Calculated properties

When Ni replacing Ge (Ni_Ge) in ilmenite-type zinc metagermanate (space group R-3) (substitution level 1/8) is calculated with r2SCAN+rVV10, the substitution energy is 2.85 eV.
We ran AM05 on Ag3AsO3 (space group R3c) (remark: doubtful: it includes the strain energy of another functional's geometry) and found that its energy of formation is -0.44 eV per atom.
When Ba4IrCuZn2 (space group P-6m2) is calculated with HSE06 hybrid DFT, the density of states within about 0.2 eV of the Fermi level is 0.565 states/eV per atom.
We ran MACE-MPA-0 (machine-learned potential) on B substituting for Pt in PtTe2 (space group P-3m1) (1 in 18) and found that its substitution energy is 3.25 eV.
When the (110) surface plane of Mn5 Nb4 V1 (space group P4/mmm) (slab thickness = 6.3 Å) is calculated with DFT (PBEsol) (remark: doubtful), the work function is 4.57 eV.
When Se replacing S (Se_S) in rock-salt lead sulphide (x_Se = 12.5%) is calculated with HSE06 hybrid DFT, the lattice constant a is 5.995 Å and the mean distance from the doped site to its 6 nearest neighbours is 3.034 Å.
We ran HSE06 hybrid DFT on a neutral Ga-on-As antisite (site 3 of 4) in Ga6AlAs7 (space group Imm2) (28-atom cell, from the pure elements) (remark: doubtful: it includes the strain energy of another functional's geometry) and found that its defect formation energy is 2.64 eV.
We ran r2SCAN meta-GGA on the (010) surface plane of C3 Ta2 Zr1 (space group C2/c) (slab thickness = 14.3 Å) and found that its work function is 3.23 eV.
We ran PET-OMAD-S (machine-learned potential) on Mo1 Ta3 (space group Imma) and found that its volume is 17.0 Å³ per atom.
When the (100) surface plane of Co2 Nb1 Sb2 Sc1 (space group Pmn21) (slab thickness = 10.5 Å) is calculated with r2SCAN meta-GGA, the ionization potential is 4.10 eV.
When a neutral Al vacancy (site 2 of 4) in Ga4Al4Se7S (space group P3m1) (48-atom cell, from the pure elements) is calculated with rVV10, the defect formation energy is 2.61 eV.
When a neutral missing Mo atom (V_Mo) in Al5 Cu1 Mo1 W1 (space group P4/mmm) (relative to the pure elements, supercell of 32 atoms) is calculated with DFT (PBEsol), the defect formation energy is 2.06 eV.
We ran HSE06 hybrid DFT on the (100) surface plane of N4 Ti1 W3 (space group Imm2) (slab thickness = 5.7 Å) (remark: doubtful: it includes the strain energy of another functional's geometry) and found that its surface energy is 2.64 J/m².
We ran DFT-LDA on a neutral Hf-on-Ti antisite defect (Hf_Ti) in Hf1 N4 Ti1 Zr2 (space group I-4m2) (supercell size: 32 atoms) and found that its density of states within about 0.4 eV of the Fermi level is 0.362 states/eV per atom.
When the (110) surface of Hf2RhAu3 (space group P4mm) (4.9 Å film) is calculated with r2SCAN+SOC, the work function is 4.46 eV.
We ran r2SCAN meta-GGA on Te replacing P (Te_P) in Ir1 P1 Zr1 (space group Pnma) (substitution level 1/8) and found that its substitution energy is 2.89 eV.
We ran WC on a slab model of the (11-20) surface of Co3 Cu1 (~7 Å thick ({110} of the parent cubic lattice)) and found that its net moment is 1.24 μB per atom.
When the (100) surface plane of Mo1 W6 (space group I4/mmm) (slab thickness = 6.3 Å) is calculated with HSE06 hybrid DFT, the computed band gap is 0.00 eV.
When the (110) surface plane of Al2 Ru3 Ta1 Ti4 (space group P4mm) (slab thickness = 8.5 Å) is calculated with HSE06 hybrid DFT, the computed band gap is 0.00 eV.
We ran r2SCAN meta-GGA on the (010) surface plane of ordered Ga0.75Al0.25N (space group Cm) (slab thickness = 4.7 Å) and found that its mean distance to the nearest neighbour is 1.853 Å, its distance between the film's outermost nuclei is 3.264 Å and its shortest distance between two atoms is 1.791 Å.
We ran HSE06 hybrid DFT on As4 Ge1 S3 Y8 (space group R-3m) and found that its density of states within about 0.4 eV of the Fermi level is 0.199 states/eV per atom.
We ran HISS on the (100) surface plane of Na3TaS4 (sodium tetrathiotantalate) (space group I-42m) (slab thickness = 9.2 Å) and found that its electron affinity is 3.54 eV.
We ran MACE-MPA-0 (machine-learned potential) on C2 Ga1 Ge1 Hf4 (space group P-6m2) and found that its volume is 16.2 Å³ per atom.
We ran r2SCAN meta-GGA on Cr1 Mo2 W1 (space group F-43m) (remark: doubtful: the moment doesn't fit the electron count, so bands are partly filled on this k-mesh) and found that its largest spin moment on one atom is 0.844 μB.
We ran DFT (PBEsol) on a neutral missing Au atom (V_Au) (10-fold site) in Au4 Ti3 (space group I4/mmm) (supercell size: 35 atoms) and found that its density of states within about 0.4 eV of the Fermi level is 0.680 states/eV per atom, its spin polarisation near the Fermi level is 6.25 %, its net spin moment of the cell is 1.217 μB and its largest spin moment on one atom is 0.208 μB.
When Ge1 Hf1 O8 Si1 Zr1 (space group I-4m2) is calculated with SevenNet-0 (machine-learned potential), the volume is 11.6 Å³ per atom.
When Al5 Cu1 Y3 (space group P-62m) is calculated with DFT-LDA, the density of states within about 0.2 eV of the Fermi level is 0.432 states/eV per atom.
We ran PET-OMat-S (machine-learned potential) on a neutral Ge-on-Mg antisite defect (Ge_Mg) in Ge2 La2 Mg1 (space group P4/mbm) (relative to the pure elements, supercell of 30 atoms) and found that its defect formation energy is 0.11 eV.
We ran r2SCAN meta-GGA on the (100) surface of PtNi6Zn2 (space group C2/m) (3.8 Å film) and found that its surface energy is 1.93 J/m².
When a slab model of the (010) surface of In1 Pd4 Sb3 (about 11 Å thick, orientation given in the ordered crystal's axes, with bismuth in place of the outermost antimony) is calculated with HSE06 hybrid DFT, the computed band gap is 0.00 eV.
When As2 Mg1 Pd7 Sb2 (space group C2/m) is calculated with DFT (PBEsol) (remark: doubtful: it relaxed to a cell whose proportions differ from the given one's by over 8%), the density of states within about 0.4 eV of the Fermi level is 0.440 states/eV per atom, the shear modulus (Hill average) is 34.67 GPa, the Young's modulus (Hill average) is 94.47 GPa, the elastic constant C11 is 151.2 GPa, the elastic constant C12 is 107.8 GPa and the elastic constant C13 is 82.68 GPa.
We ran DFT (PBEsol) on Re replacing Mo (Re_Mo) in beta-molybdenum diboride (substitution level 1/8) and found that its density of states within about 0.4 eV of the Fermi level is 0.273 states/eV per atom.